## orthorhombic TiBe2O4 (space group Cmmm, no. 65)
DFT (r2SCAN) results
B0: 231 GPa

## Ti2NbO (space group P21)
r2SCAN+rVV10 results
B0: 189 GPa

## Na3SrFe2(PO4)3 (space group C2/c)
r2SCAN+U results
B0: 87 GPa

## tetragonal Mn5CuLiTe8 (space group P-42m, no. 111)
DFT (r2SCAN) results
B0: 25 GPa

## rhombohedral WZrO4 (space group R-3m, no. 166)
r2SCAN+U results
B0: 279 GPa

## stannite-type silver zinc tin sulfide
DFT (r2SCAN) results
B0: 62 GPa

## monoclinic Be2CdTe3 (space group Cc, no. 9)
r2SCAN+rVV10 results
B0: 54 GPa

## orthorhombic La2CaBaO2F6 (space group Pmma, no. 51)
DFT (r2SCAN) results
B0: 91 GPa

## MgCdSb4 (space group F222)
r2SCAN+rVV10 results
B0: 35 GPa

## trigonal beryllium molybdate (BeMoO4) (space group P3_121, no. 152)
DFT (r2SCAN) results
B0: 15 GPa

## rhombohedral Ti2MnMgO6 (space group R3, no. 146)
r2SCAN+U results
B0: 177 GPa

## tetragonal ScLu2LaBa3O9 (space group I4mm, no. 107)
DFT (r2SCAN) results
B0: 110 GPa

## monoclinic CdAg4P12 (space group P2_1/c, no. 14)
DFT (r2SCAN) results
B0: 69 GPa

## Tl6Ti2O6S (space group Pmmn)
r2SCAN+rVV10 results
B0: 21 GPa

## orthorhombic Lu3B5O12 (space group Pmna, no. 53)
DFT (r2SCAN) results
B0: 211 GPa

## monoclinic Nb2Sn2Ti2GaScO16 (space group P2, no. 3)
DFT (r2SCAN) results
B0: 191 GPa

## orthorhombic RuReP (space group Pnma, no. 62)
DFT (r2SCAN) results
B0: 294 GPa

## orthorhombic TiNi5Li2O8 (space group Immm, no. 71)
DFT (r2SCAN) results
B0: 173 GPa

## pyrochlore V2Lu2O7
r2SCAN+U results
B0: 219 GPa

## hexagonal Pd3NaGe2 (space group P6/mmm, no. 191)
DFT (r2SCAN) results
B0: 104 GPa

## Nb2B2C (space group P-6m2)
DFT (r2SCAN) results
B0: 301 GPa

## Sc2Ru3In (space group P-3m1)
DFT (r2SCAN) results
B0: 163 GPa

## CaAl2SiS6 (space group Cccm)
DFT (r2SCAN) results
B0: 33 GPa

## cubic RhSbSe (space group P2_13, no. 198)
r2SCAN+rVV10 results
B0: 128 GPa

## monoclinic Mn16Ge3SbTe8 (space group C2/m, no. 12)
DFT (r2SCAN) results
B0: 19 GPa

## Ir2WO6 (space group P321)
r2SCAN+U results
B0: 247 GPa

## orthorhombic Zn5As2S10 (space group C222, no. 21)
DFT (r2SCAN) results
B0: 43 GPa

## cubic Sn2Ca6NF (space group Fm-3m, no. 225)
DFT (r2SCAN) results
B0: 50 GPa

## monoclinic AlGaCs2Se4 (space group C2, no. 5)
DFT (r2SCAN) results
B0: 14 GPa

## Nb6PtPb (space group F4132)
DFT (r2SCAN) results
B0: 186 GPa

## tetragonal Ga2Au2Ba (space group I4/mmm, no. 139)
r2SCAN+rVV10 results
B0: 69 GPa

## tetragonal NiCs2Se16 (space group P4_2/nbc, no. 133)
r2SCAN+rVV10 results
B0: 21 GPa